Computed values

orthorhombic Sc3MnO6 [Cmc21] / PBE+U / formation energy -3.38 eV/atom
orthorhombic Au3Cu3Sn2 [Pmm2] / DFT (PBEsol) / formation energy -0.03 eV/atom
trigonal Cd4Hg2S3Se3 [P3m1] / DFT (PBE) (remark: doubtful: it includes the strain energy of another functional's geometry) / formation energy -0.50 eV/atom
tetragonal lithium indium selenide [P-4m2] / WC / formation energy -0.83 eV/atom
Ni9Pt2Co [P4/mmm] / r2SCAN meta-GGA (remark: doubtful: it includes the strain energy of another functional's geometry) / formation energy -0.06 eV/atom
cubic Ba2ZnMoO6 [Fm-3m] / DFT (PBEsol) / formation energy -2.48 eV/atom
trigonal PtSnNb2Se8 [P3m1] / DFT-LDA (remark: doubtful: it includes the strain energy of another functional's geometry) / formation energy -0.55 eV/atom
orthorhombic Cd3PbS4 [Amm2] / PBEsol+D3(BJ) (remark: doubtful: it includes the strain energy of another functional's geometry) / formation energy -0.53 eV/atom
orthorhombic ZrTiGe2Si2 [F222] / MACE-MPA-0 (machine-learned potential) / formation energy -0.47 eV/atom
orthorhombic MnFeNi2 [Pmmm] / r2SCAN meta-GGA (remark: doubtful: it includes the strain energy of another functional's geometry) / formation energy -0.06 eV/atom
cubic CaHg5 [F-43m] / PET-MAD-S 1.6 (machine-learned potential) / formation energy -0.14 eV/atom
rhombohedral Hf3Sn3N8 [R-3m] / PET-OMAD-S (machine-learned potential) / formation energy -0.84 eV/atom
ScSbSTe2, atomically thin sheet / DFT (PBE) / formation energy -0.82 eV/atom
hexagonal Nb3S4 [P63/m] / DFT (PBE) / formation energy -1.15 eV/atom
tetragonal LiBiGe2O6 [P4/mmm] / DFT (PBE) / formation energy -1.39 eV/atom
rhombohedral NaLiNb2O6 [R3] / DFT (PBEsol) / formation energy -2.63 eV/atom
monoclinic SnGeSi2O8 [C2] / DFT-LDA (remark: doubtful: it relaxed to a cell whose proportions differ from the given one's by over 8%) / formation energy -2.38 eV/atom
copper(II) selenide, atomically thin sheet / r2SCAN meta-GGA / formation energy -0.07 eV/atom
Cd5HgS6 [P3m1] / r2SCAN meta-GGA / formation energy -0.70 eV/atom
rhombohedral CuTiS2 [R-3m] / MACE-MPA-0 (machine-learned potential) / formation energy -0.89 eV/atom
monoclinic Fe2CoMnB4 [Pm] / PET-OMat-S (machine-learned potential) / formation energy -0.39 eV/atom
monoclinic HfPtPd2Ge2 [P2/m] / AM05 (remark: doubtful: it includes the strain energy of another functional's geometry) / formation energy -0.52 eV/atom
orthorhombic NbW2MoSe8 [Pmm2] / DFT (PBE) (remark: doubtful: it includes the strain energy of another functional's geometry) / formation energy -0.64 eV/atom
trigonal ordered MoS1.5Se0.5 [P3m1] / DFT (PBE) (remark: doubtful: it includes the strain energy of another functional's geometry) / formation energy -0.81 eV/atom
monoclinic In2Ga2NAs3 [Pm] / MACE-MPA-0+D3(BJ) (machine-learned potential) / formation energy -0.12 eV/atom
orthorhombic Ta3CN2 [Ima2] / MS2 (remark: doubtful: it includes the strain energy of another functional's geometry) / formation energy -0.90 eV/atom
anti-bixbyite beryllium phosphide / DFT (PBEsol) / formation energy -0.25 eV/atom
monoclinic ordered Mg0.25Hg0.75Se [Pm] / PBE+D3(BJ) (remark: doubtful: it includes the strain energy of another functional's geometry) / formation energy -0.40 eV/atom
SnGe7Pb4 [Cm] / r2SCAN meta-GGA (remark: doubtful: it includes the strain energy of another functional's geometry) / formation energy 0.20 eV/atom
Ag2CoVO4 [P2/c] / PBE+U / formation energy -1.40 eV/atom
rhombohedral AuSbAsI [R3m] / DFT (PBEsol) / formation energy 0.01 eV/atom
PbZn3Te4 [P3m1] / SevenNet-l3i5+D3(BJ) (machine-learned potential) / formation energy -0.32 eV/atom